Formula, Symmetry, Method, Result
BiIn3S6, #11, r2SCAN+rVV10, mean phonon frequency (Bi) 78 cm-1; mean phonon frequency (In) 112 cm-1; mean phonon frequency (S) 230 cm-1
Ir3Sn7, #229, r²SCAN, mean phonon frequency 129 cm-1; Debye temperature of the mean phonon frequency 248 K; widest phonon gap 0 cm-1; zero point energy 24.1 meV/atom; isochoric specific heat at 298 K 0.171 J/(g K)
NiRh2F12, #2, r2SCAN+U+rVV10, mean phonon frequency (Ni) 230 cm-1; mean phonon frequency (Rh) 285 cm-1; mean phonon frequency (F) 329 cm-1
TmTaO4 (thulium orthotantalate), #13, r²SCAN, mean phonon frequency (Tm) 136 cm-1; mean phonon frequency (Ta) 188 cm-1; mean phonon frequency (O) 467 cm-1
SrCuCrS3, #11, r²SCAN, mean phonon frequency (Sr) 114 cm-1; mean phonon frequency (Cu) 128 cm-1; mean phonon frequency (Cr) 215 cm-1; mean phonon frequency (S) 246 cm-1
Mn4RhS8, C2/m, r²SCAN, mean phonon frequency 229 cm-1; Debye temperature of the mean phonon frequency 439 K; widest phonon gap 13 cm-1; zero point energy 42.5 meV/atom; isochoric specific heat at 298 K 0.501 J/(g K)
beta-gallium sesquioxide, #12, r²SCAN, mean phonon frequency (Ga) 245 cm-1; mean phonon frequency (O) 492 cm-1
BaPr2PdO5, P4/mbm, r²SCAN, mean phonon frequency (Ba) 84 cm-1; mean phonon frequency (Pr) 148 cm-1; mean phonon frequency (Pd) 208 cm-1; mean phonon frequency (O) 364 cm-1